At the r²SCAN+rVV10//rev-vdW-DF2 level, Hf(NH3)I* → HfI* + NH3* on Hf/N-terminated HfN(100) (remark: this method puts whole depositions too far uphill) shows a reaction energy (each species adsorbed separately) of 0.10 eV.
At the r2SCAN level, a tantalum interstitial defect (Ta(i)) in A-type La2O3 (remark: the spin is unsure; a lower state may be missing) shows a local moment on the Ta atom (charge 0, in its PAW sphere) of 0.52 μB.
At the LC-ωPBE-D3(BJ)/SMD//B3LYP-D4 level, aqueous W-O scission with OH⁻ as the etching species (WO2(OH)-OWO2OH cluster for WO3) (microsolvated by 2 additional H2O, c(etchant) = 1 mol/L, bond hydrolysis) (remark: this method missed its lab check; the change with temperature is unreliable; rough, as its top isn't a saddle; the metal has fewer neighbors than in many solids, so may react far more easily than its film; the metal may hold too few waters; ωB97M-V's barriers on metals are below measured ones; forms with a further bridge, which can be much lower, were left out) shows a log10 of the Eyring rate per bond in s⁻¹ (80 °C, 1 mol/L of etchant) of 8.9.
At the HSE06 on r²SCAN+rVV10 geometries level, perovskite-type PbTiO3 ((110)-oriented film under 0% biaxial strain, space group P1) (remark: not checked against measurements) shows a calculated band gap of 2.95 eV.
According to ωB97M-V/SMD//B3LYP-D4, aqueous H3PO4–H3O⁺ etching of the Si-O bond of Si(OH)2-O in the ring cluster Si(OH)2O(SiH2O) (model of strained SiO2) (reactants plus 3 explicit H2O, preformed etchant complex conc. 1 M, associative mechanism) (remark: this method missed its lab check) has a Gibbs energy barrier at 25 °C (largest rise from the reactants or any minimum reached first) of 33.1 kJ/mol and a log10 of the Eyring rate per bond in s⁻¹ (25 °C, 1 mol/L of preassociated etchant) of 7.0.
According to HSE06-D3(BJ)//r²SCAN+rVV10 with a ωB97M-V cluster correction, the reaction O-H* + SiMe(OMe)3 + H2O → O-SiMe(OMe)2* + MeOH + H2O (first ligand exchange) on α-cristobalite SiO2(101) with 4.9 single silanols per nm² (1.63 nm² cell) (remark: r2SCAN+rVV10 missed its lab check on barriers) has an activation barrier (from the adsorbed state) of 1.40 eV, a transition-state energy (relative to the separated reactants) of -0.43 eV, a reverse barrier (from the adsorbed products) of 1.36 eV and an overall barrier (largest rise from any state to a later one, desorption included) of 1.40 eV.
At the PBEsol on HSE06 geometries level, a tungsten atom occupying a hafnium lattice site complexed with an oxygen vacancy (W(Hf)–V(O)) in baddeleyite-type HfO2 (charge +1, spin 1/2, on the O site with 4 Hf at a mean 2.20 Å, about C1 symmetry, nucleus: Hf with 6 O at 2.03 to 2.25 Å, 3.38 Å from the atom with the most spin) shows a net spin on the atom (in its Voronoi cell) of -0.001 electrons.
According to r²SCAN+rVV10//rev-vdW-DF2, CH3NH(ads) → CH3(ads) + NH(ads) on Mo/Si-terminated t-MoSi2(110) (remark: not checked against measurements) has a reaction energy (each species adsorbed separately) of -0.67 eV.
At the PBEsol on r²SCAN geometries level, rhenium diffusion via vacancies in Hf in P63/mmc (on the Hf sublattice, in a pair with one Hf vacancy) (remark: not checked against measurements) shows a migration barrier (within the (001) plane) of 0.96 eV, a upper bound on the migration barrier (in all three dimensions) of 1.10 eV, a top of the highest hop in which the guest moves (above the lowest guest-vacancy pair) of 0.96 eV and a solute-vacancy binding energy (positive if they attract) of 0.20 eV.
At the r²SCAN+rVV10 level, the etch step (*Si)2SiF2 + Cl(g) → (*Si)SiClF2 + *Si• (Cl• breaking the Si-Si back bond; once the site has reacted with 1 F2) on (111) surface of silicon with one F atop every top-layer Si atom (surface unit cell of 1.15 nm²) (remark: this method missed its lab check on barriers; an adsorbed atom starts beneath the surface; no saddle was found; semilocal DFT tends to lower or remove radicals' barriers) shows an activation barrier (from the start of the path) of 0.00 eV.
According to HSE06 ΔSCF on r²SCAN+rVV10 geometries, a surface N atom (bonded to 3 Si; 2.0 Å below the adsorbate-free surface's top heavy atom; one of 2 alike) beside reacted AlMe3 (split into CH3Al (on N) and 2 × CH3 (on Si)) on pristine (10-10) facet of β-phase Si3N4 (at a coverage of 0.76/nm²) (remark: its lab check passed, but had no case like this; other products may be lower) has a core-level N 1s binding energy (from the vacuum level of the adsorbate-free surface, calibrated to one measured line) of 403.46 eV and a core-level N 1s binding-energy shift (relative to the substrate's own line) of -0.13 eV.
According to HSE06-D3(BJ)//r²SCAN+rVV10, the ligand transfer F* + AlCl(CH3)2 → Cl* + AlF(CH3)2, which hands Cl to a top In atom (originally bonded to 3 O and 3 F) on fluorinated bixbyite In2O3(111), with 3.4 F per nm² (1.78 nm² cell) (remark: not checked against measurements) has a reaction energy (from the separated reactants to the separated products) of -0.72 eV, a reaction energy (from the separated reactants to the adsorbed products, before desorption) of -3.00 eV and a desorption energy of the gaseous product of 2.28 eV.
At the r²SCAN ΔSCF level, a Ga atom (with a share of the trapped electrons; neighbours O at 1.85, 1.85 and 1.95 Å; nearest metal In at 2.71 Å; 2.54 Å from the defect) at an O vacancy holding one H (charge -1; as H on metal; the missing O was bonded to 1 In and 2 Ga; nearest metals Ga at 1.9 Å, In at 2.0 Å, Ga at 2.5 Å, Zn at 2.7 Å and In at 3.1 Å) in amorphous In-Ga-Zn oxide (In:Ga:Zn = 1:2:1) (remark: not checked against measurements; a learned potential made the glass; metals trap two of the electrons, and in HSE06 such forms are almost never as stable as charge +1; includes a lasting rearrangement of the glass; without the cell's charged background, about 0.2 eV higher per unit of positive charge) shows a core-level Ga 2p binding-energy shift (relative to its element's mean in the defect-free film) of -0.68 eV.
According to r2SCAN, migration of the carbon interstitial in Au (path: the lowest for long-range travel) (remark: the same calculation in PBEsol missed its lab check) has a migration volume (positive if pressure raises the barrier) of -0.7 Å³, a slope of the migration barrier with tensile biaxial strain in the (111) plane (minimum over orientations) of -76 meV/%, a slope of the migration barrier with tensile biaxial strain in the (111) plane (maximum over orientations) of 30 meV/% and a slope of the migration barrier with tensile strain under uniaxial stress along [100] of 0 meV/%.
At the PW6B95-D3(BJ)//ωB97X-D3(BJ) level, the ZrF3I···SiH2FI product complex formed by gas-phase ligand exchange between ZrF4 and SiH2I2 (singlet state) (remark: not checked against measurements) shows an enthalpy at 298 K relative to the separated reactants of -49.4 kJ/mol.
At the ωB97M-V/SMD//B3LYP-D4 level, the second transition state in the aqueous cleavage of the Si-O bond of SiF3-OSi(OH)3 (a cluster model of SiO2) by HF2⁻ (1 further explicit water, etchant at 1 mol/L, associative path; at this point: Si-F forms and H transfer) shows a Si-O Wiberg bond order (bond to the leaving group) of 0.63, an intrinsic atomic orbital charge on the central Si of 2.04 e, an intrinsic atomic orbital charge on the leaving O of -1.03 e and a Si-F Wiberg bond order (forming bond) of 0.08.